Simulation summary

- WNbSe2Te2 (P3m1): LDA (remark: doubtful) near-Fermi-level density of states (DOS, window half-width ≈ 0.4 eV) 0.495 states/eV per atom
- Ta6HfC7 (Immm): LDA near-Fermi-level density of states (DOS, window half-width ≈ 0.4 eV) 0.302 states/eV per atom
- Ba2AuAlCl8 (P4mm): PBE+D3(BJ) near-Fermi-level density of states (DOS, window half-width ≈ 0.4 eV) 0.098 states/eV per atom
- PtPb4 (Ccce), on the lattice of PtSn4: PBEsol (remark: doubtful) near-Fermi-level density of states (DOS, window half-width ≈ 0.4 eV) 0.362 states/eV per atom
- Ti5NbC3N3 (Cm), -0.8% uniaxial strain along [100]: PBEsol near-Fermi-level density of states (DOS, window half-width ≈ 0.4 eV) 0.327 states/eV per atom, energy difference ΔE with respect to the unstrained lattice 0.969 meV per atom, uniaxial tensile stress (negative in compression) -3.676 GPa
- Hf3Ti4N7 (R-3m), at 16 GPa: PBE near-Fermi-level density of states (DOS, window half-width ≈ 0.4 eV) 0.356 states/eV per atom
- InAg3O2 (Cmme), at 6 GPa: r²SCAN+D3(BJ) near-Fermi-level density of states (DOS, window half-width ≈ 0.4 eV) 0.166 states/eV per atom
- Ti5Cr2N7 (C2/m), C2/m order with 48% unlike pairs: r2SCAN near-Fermi-level density of states (DOS, window half-width ≈ 0.4 eV) 0.377 states/eV per atom, spin polarization around the Fermi energy -15.15 %, maximum site-projected spin moment 2.315 μ_B